Computed values

| Formula | Symmetry | measured | Method | Magnetic moment [μ_B/atom] |
|---|---|---|---|---|
| Pd2PtAu2 | C2/m | - | DFT-r2SCAN | 0.09 |
| Sn4VZn | P4/mcc | - | DFT-r2SCAN | 0.00 |
| CeI6Pd | P-31m | - | r2SCAN+rVV10 | 0.00 |
| CoFe3 | P-1 | CoFe3 (phase not stated): saturation moment per atom 2.5 μB (approximate peak value of Fe-Co alloys near this composition) | DFT-r2SCAN | 2.45 |
| F7GaNa2Ni | Imma | - | r2SCAN+U | 0.00 |
| Al2GaSc6 | P4_2/mnm | - | DFT-r2SCAN | 0.00 |
| GeNiO6Sc2 | R3 | - | r2SCAN+U | 0.00 |
| GaGe11La2Mn12 | Cm | - | DFT-r2SCAN | 0.00 |
| BaCd4Eu | P6/mmm | - | DFT-r2SCAN | 0.00 |
| YbFe(PO4)2 | C2/m | - | r2SCAN+U | 0.00 |
| FeSiTa | P2_1/m | - | DFT-r2SCAN | 0.00 |
| HfTiMn2 | P4/mmm | - | DFT-r2SCAN | 0.89 |
| perovskite KCuF3 | I4/mcm | - | DFT-r2SCAN | 0.00 |
| Co2FeO24P6V3 | P1 | - | r2SCAN+U | 0.14 |
| In3ScY6 | P2_1/m | - | DFT-r2SCAN | 0.00 |
| F3Fe2O | Imma | - | r2SCAN+U | 0.17 |
| AuBaGa | P-6m2 | - | DFT-r2SCAN | 0.00 |
| Al6MnRu5 | Immm | - | DFT-r2SCAN | 0.00 |
| EuGeO8P2 | C2/m | - | DFT-r2SCAN | 0.58 |
| CsNiO2 | C2/c | - | r2SCAN+U | 0.00 |
| Cu2LaO4 | C2/c | - | DFT-r2SCAN | 0.00 |
| NaNpMoO6 | P-31c | - | DFT-r2SCAN | 0.22 |
| Co3MnSi4U2 | P-4m2 | - | DFT-r2SCAN | 0.25 |
| Ca2CoGa6 | P-3m1 | - | DFT-r2SCAN | 0.00 |